Computed values

Co2C (Pnnm), (100)-oriented surface, 10.8 Å film | r²SCAN | density of states within about 0.2 eV of the Fermi level 0.670 states/eV per atom | spin polarisation near the Fermi level -45.14 % | largest spin moment on one atom 1.299 μB